Calculated properties

Q: What does HSE06 give for a nearest-neighbor C(O)–Kᵢ pair in α-quartz silicon(IV) oxide (charge +1, spin 1, about C1 symmetry, nucleus: K with 6 O at 2.43 to 2.85 Å and 1 C at 2.75 Å, part of the defect, 2.75 Å from the atom with the most spin) (remark: the isotropic part lacks core polarization)?
A: The isotropic ³⁹K hyperfine coupling a is 6.38 MHz and the anisotropic ³⁹K hyperfine constant b (A∥ = a + 2b) is 1.09 MHz.